Computed values

bare a-Al2O3, Al atom (bonded to 3 C, and to O of the surface) of intact adsorbed AlMe3, at a coverage of 0.90/nm² by r²SCAN ΔSCF on r²SCAN+rVV10 geometries (remark: not checked against measurements; one small patch, and a learned potential made the glass; at best metastable, as a reacted form is lower) → aluminum 2p3/2 core-electron binding energy shift (ΔCEBE) from Al bonded to 3 C in an isolated Al(CH₃)₃ molecule -0.33 eV, initial-state contribution to the Al 2p3/2 core-level binding-energy shift relative to Al bonded to 3 C in gaseous AlMe3 0.57 eV, ΔEFS, final-state Al 2p3/2 shift relative to Al with 3 C neighbours in free trimethylaluminium -0.90 eV
clean AlN(10-10) surface, surface Al atom (bonded to 3 N, and to C of the adsorbate; level with the adsorbate-free surface's top heavy atom) beside intact adsorbed GaEt3, at a coverage of 1.08/nm² by PBEsol ΔSCF on r²SCAN+rVV10 geometries (remark: its lab check passed, but had no case like this; at best metastable, as a reacted form is lower) → EB(Al 2p3/2) − EB(substrate Al 2p3/2) 0.54 eV
dehydrated a-SiO2 surface carrying free OH groups (1.4 per nm²) alongside strained, exposed Si atoms, Al atom (in C2H6Al; bonded to 2 C, and to 2 O of the surface) of the adsorbed product of the step O-H* + AlMe3 → O-AlMe2* + CH4, at a coverage of 0.69/nm² by PBEsol ΔSCF on r²SCAN+rVV10 geometries (remark: not checked against measurements; one small patch, and a learned potential made the glass; the surface is metastable, as it has a lower form; the product may have lower forms) → aluminum 2p3/2 core-electron binding energy shift (ΔCEBE) from Al bonded to 3 C in an isolated Al(CH₃)₃ molecule -0.39 eV
β-Si3N4(0001) termination carrying 6.0 OH + 6.0 NH per nm², Al atom (bonded to 3 C, and to O of the surface) of intact adsorbed AlMe3, at a coverage of 0.67/nm² by r²SCAN ΔSCF on r²SCAN+rVV10 geometries (remark: not checked against measurements; the surface is metastable, as it has a lower form) → aluminum 2p3/2 core-electron binding energy shift (ΔCEBE) from Al bonded to 3 C in an isolated Al(CH₃)₃ molecule -1.45 eV, initial-state contribution to the Al 2p3/2 core-level binding-energy shift relative to Al bonded to 3 C in gaseous AlMe3 -0.32 eV, ΔEFS, final-state Al 2p3/2 shift relative to Al with 3 C neighbours in free trimethylaluminium -1.13 eV